orthorhombic Nb2NiO6 (Cmmm, orthorhombic) by HSE06 (remark: not the ground state) => energy of formation -2.51 eV/atom
trigonal Au2Cu7Sn3 (P3m1, trigonal) by vdW-DF-cx (remark: doubtful: it includes the strain energy of another functional's geometry) => energy of formation 0.04 eV/atom
orthorhombic GaPd2Pt6 (Imm2, orthorhombic) by PET-MAD-S 1.6 (machine-learned potential) => energy of formation -0.25 eV/atom
orthorhombic GeLi2O3 (Imm2, orthorhombic) by r²SCAN+D3(BJ)-ATM (remark: doubtful: it includes the strain energy of another functional's geometry) => energy of formation -2.12 eV/atom
NbRuO4 (Cmmm) by r²SCAN => energy of formation -2.07 eV/atom
rhombohedral Al2Ga3P4Sb (R3m, rhombohedral) by optPBE-vdW => energy of formation -0.44 eV/atom
CsAu2PO4 (I-42m) by SevenNet-0 (machine-learned potential) => energy of formation -1.17 eV/atom
tetragonal Co2GaMn4Si (P-4m2, tetragonal) by PET-OMat-S (machine-learned potential) => energy of formation -0.28 eV/atom
Mo2AlN (P63/mmc) by SevenNet-0 (machine-learned potential) (remark: doubtful: it relaxed to a cell whose proportions differ from the given one's by over 8%) => energy of formation -0.41 eV/atom
rhombohedral Ca3F18GeSn2 (R32, rhombohedral) by vdW-DF2 (remark: doubtful: it includes the strain energy of another functional's geometry) => energy of formation -3.20 eV/atom
NiGeO3 (R32) by PBEsol => energy of formation -1.27 eV/atom
cubic Cr3Sn (Pm-3n, cubic) by r²SCAN => energy of formation 0.50 eV/atom
trigonal BrCuITl (P3m1, trigonal) by HSE06 => energy of formation -0.63 eV/atom
rhombohedral FeNi3Pt3 (R3m, rhombohedral) by PBEsol => energy of formation -0.01 eV/atom
rhombohedral Pt6STe5 (R32, rhombohedral) by r²SCAN => energy of formation -0.16 eV/atom
rhombohedral O3W (R-3c, rhombohedral) by MS-B86bl (remark: doubtful: it includes the strain energy of another functional's geometry) => energy of formation -1.89 eV/atom; vs expt.: O3W (P21/c): formation enthalpy = -201.45 kcal/mol (298 K, yellow form)